Simulation summary

reaction Ru(CH3C(O)CC(CH3)O)(acac)* → Ru(acac)* + CH3C(O)CC(CH3)O* on Ru/Si-terminated CsCl-type RuSi(110), acac: acetylacetonate by rev-vdW-DF2 (remark: this method puts whole depositions too far uphill) -> reaction energy for separately adsorbed reactants and products 0.12 eV
slab model of the tetragonal HfO2 (112) surface (P42/nmc, free-standing, 8 cation layers), 3.6 x 3.6 x 5.2 Å reference cell for hkl, uncovered surfaces by HSE06 on r2SCAN+rVV10 geometries (remark: not checked against measurements; it may have no barrier to the lower form; only metastable) -> E_surf (mean of both faces) 1.7 J/m2, total energy relative to the bulk m-phase (P21/c) 633.4 meV per cation, vacuum-level difference ΔE_vac between the two sides (absolute value) 0.03 eV
β-Si3N4 (0001) facet functionalized with NH2 at 6.0/nm² and NH at 6.0/nm², C atom (in C2H7AlN; bonded to 3 H and C) of the adsorbed product of the step N-AlEt2* + NH3 → N-AlEt(NH2)* + C2H6 (earlier: AlEt3 monomer binds at N-H and loses Et as C2H6), areal coverage of 0.67 per square nanometer by PBEsol ΔSCF on r2SCAN+rVV10 geometries (remark: not checked against measurements; the product may have lower forms) -> C 1s CLS (zero at C attached to 3 H and C in gas-phase AlEt3) -1.35 eV
rhombohedral Sb2Te3 (R-3m), substitutional Hf on the Sb site by r2SCAN+rVV10 with HSE06 band edges (remark: a further charge may be stable; this method missed its lab check) -> most positive stable charge 1 e, lowest value of q among the stable charge states 0.00 e
Si_Cu in Cu(111) (site depth 2.1 Å) by rev-vdW-DF2 -> vertical position of Si above the clean surface's outermost atoms -2.09 angstrom, off-site relaxation distance of silicon 0.03 angstrom, minimum Si–Cu interatomic distance 2.52 angstrom, Si Bader charge 0.17 e, largest atomic displacement in the host lattice 0.02 angstrom
gas-phase reaction Ru(C6H6) + Si(OH)4 → RuH(OSi(OH)3)(C6H6), second reactant: a molecular model of a silanol, in a model with no Si-H; surface modeled: silica by PBE0-D3(BJ)//ωB97X-D3(BJ) (ωB97X-V for some structures) (remark: not checked against measurements; another of the model's groups binds in the highest saddle, which may lie too low) -> enthalpic barrier at 298 K from infinitely separated reactants along the triplet reaction path 21.4 kJ/mol
initially clean monoclinic ZrO2(-111) with 0.8 O per nm² each replaced by 2 F, 1.33 nm² slab cell by r2SCAN+rVV10 (remark: from a provisional projection) -> mean F-Zr ICOHP for added F bonded to 1 Zr -4.49 eV, avg. F-Zr bond order from ICOBI, added F on 1 Zr 0.52
initially bare α-Al2O3(0001), after adsorbing 2.9 HF per nm², 1.37 nm² cell by r2SCAN+rVV10 -> slab VBM vs. vacuum -8.48 eV, E_LUMO − E_vac of the slab -3.42 eV
AsGa, substitutional H on the As site, 1×10²⁰ cm⁻³ defects in the +2 charge state, H displaced from the lattice site on relaxation, without phonon–carrier scattering by HSE06 (partly with r2SCAN force constants) + T-matrix and Boltzmann transport (remark: the same calculation in r2SCAN missed its lab check on dopants that give free carriers; the defect's scattering is probably a little low; rough, as an atom is too loosely held to be harmonic) -> phonon thermal conductivity at 200 K 19.2 W/(m·K), phonon thermal conductivity at 400 K 12.5 W/(m·K), phonon thermal conductivity at 600 K 9.59 W/(m·K)
InSb, substitutional Cu on the In site by r2SCAN+rVV10 with HSE06 band edges (remark: a further charge may be stable; this method missed its lab check) -> most positive stable charge 0.00 e
organosilicate glass (SiCOH) with two methyl groups to three Si (modelled as Si27C18O45H54), reaction Si-O + HBr → Si-Br + H-O of one molecule with one Si-O bond, at one 1.61 Å bond picked as typical, with the attacked Si bonded to 4 O, and the leaving O to 2 Si at an angle of 145° to the bond by r2SCAN on r2SCAN+rVV10 geometries (remark: barely checked against measurements; the glass is a bond-switching model; probably about 0.2 eV too low, to judge by coupled cluster on molecules) -> transition-state energy relative to the gas-phase molecule and pristine glass 1.53 eV, barrier height from the molecule's lowest-energy configuration adjacent to the bond 1.73 eV
N-for-O substitution at the (010)-plane 180° ferroelectric domain wall in o-phase (Pca2_1) HfO2, tetragonal mode in phase across the wall, in-register polar layers, -1 charge state, defect position (0.25, 0.25, 0.25) in nonpolar parent cell units, O site of coordination number 4, one defect every 53 Å² of wall by HSE06 on r2SCAN+rVV10 geometries (remark: not checked against measurements; uncorrected for its images' field, which can attract the wall) -> Eb to the domain wall (positive if attractive) 0.004 eV, magnitude of the defect energy difference between the two domains 0.002 eV
PdF3 (R-3c) by RPBE//rev-vdW-DF2 (remark: not checked against measurements; counts from a falsely ferromagnetic state of an element; open d shells are described poorly without a U) -> ΔHf(298 K) from Pd(s) and F2(g, 1 bar), harmonic approximation -1.148 eV atom⁻¹
the gas-phase ligand exchange ScBr3 + Al(CH3)2Cl → ScBr2Cl + Al(CH3)2Br by ωB97X-D3(BJ) -> entropy change of the reaction at 298 K and 1 bar 10.4 J/(mol K), vibrational zero-point term in ΔrH 0.0 kJ/mol
the gas-phase dissociative ionization e⁻ + MoO2Cl(NEtMe) → MoOCl(NEtMe)⁺ + O + 2 e⁻ by PBE0-D3(BJ)//ωB97X-D3(BJ) (remark: not checked against measurements) -> Eth (thermochemical, 0 K) 13.63 eV
layer of adsorbed Cl atoms on Mo/Si-terminated tetragonal MoSi2(110), slab cell with a surface area of 1.25 nm² by RPBE//rev-vdW-DF2 (remark: not checked against measurements; the surface itself rearranges) -> integral formation energy per adsorbate at 12.0 nm⁻², referred to gaseous Cl2 -0.87 eV
BAs (F-43m), slip by 1/2[1-10] on (111), in the shuffle set, with 2×10²⁰ free holes per cm³ by r²SCAN -> modulus of the Burgers vector for this slip 3.383 angstrom
amorphous oxide with a metal composition of In:Ga:Zn = 1:2:1, O atom (bonded to 1 In, 2 Ga and 1 Zn at 1.89 to 2.29 Å), undefected host, quenched structure no. 3 by r²SCAN (remark: such values missed their lab check; a learned potential made the glass; the sign means little, as η is near 1) -> electric quadrupole coupling constant C_Q of the O-17 nucleus 0.67 MHz, electric-field-gradient (EFG) asymmetry η 0.90
amorphous InGaZnO4 (cooled at 3 K/ps), O atom (bonded to 1 In, 1 Ga and 1 Zn; 2.81 Å from the defect) at interstitial H (charge +1; as a hydroxyl; nearest metals Zn at 2.3 Å, Ga at 2.4 Å, Zn at 2.4 Å, In at 2.6 Å and Zn at 2.7 Å) by LAK on r2SCAN geometries (remark: such values missed their lab check; a learned potential made the glass) -> electric quadrupole coupling constant C_Q of the O-17 nucleus 3.77 MHz
Langmuir–Hinshelwood step cyclo[C(CH2CH3)(O)CHCHCHCH](a) + O(a) → cyclo[C(CH2CH3)(O)CHCCHCH](a) + OH(a) over Rh(211) by rev-vdW-DF2 -> C-H bond length in the transition state (breaking bond) 1.42 angstrom, d(H–O) at the transition state for the incipient bond 1.20 angstrom, abs(ν_imag) at the TS, rigid slab 1332 cm^-1, net Bader charge on the adsorbate in the activated complex -1.24 e, ΔZPE‡ (forward) -0.16 eV
a-Si2N2O slab carrying 1.7 NH2, 3.4 OH and 3.4 NH per nm² of surface, etch step (*NH)2(*O)Si(OH) + H2O(g) → (*NH)(*O)Si(OH)2 + *NH2 (H2O breaking the Si-N back bond), at the Si atom initially bonded to two O (1.62, 1.66 Å) and two N (1.70, 1.73 Å), 1.73 Å bond cleaved, 1.18 nm² surface cell by r2SCAN+rVV10 (remark: not checked against measurements; one patch of a glass that a learned potential made; one site of one small amorphous model; the surface is metastable, as it has a lower form) -> E_ads of the reactant (negative if bound) -0.74 eV, reaction energy E_rxn of product formation at the best site located, referenced to infinitely separated reactants -1.04 eV
the gas-phase dissociation La(NH2)3 → La(NH2)2 + NH2 by ωB97M-V//ωB97X-D3(BJ) (remark: not checked against measurements) -> BDE(0 K) 4.11 eV
the gas-phase dissociative ionization e⁻ + ZnH(NEt2) → Zn(NEt2) + H⁺ + 2 e⁻ by PBE0-D3(BJ)//ωB97X-D3(BJ) (remark: not checked against measurements) -> Eth (thermochemical, 0 K) 17.02 eV
trivalent Si center back-bonded to two Si atoms and one O atom near the Si(001)/HfO2 interface, 0.4 Å into the Si from interface 1, the upper (001) face of Si against HfO2, total charge 0, reaction: Si• + HF → Si-F + H by r2SCAN + transition-state theory with a kT/h prefactor (remark: one path at one site in one model; the released atom ends up bonded, not free; an end point may not be fully relaxed; more than one step, with one saddle converged; the reactants have a lower arrangement; not checked against measurements) -> base-10 logarithm of the zero-point-corrected forward rate in s⁻¹ at 125 °C 10.2, base-10 logarithm of the zero-point-corrected forward rate in s⁻¹ at 400 °C 11.6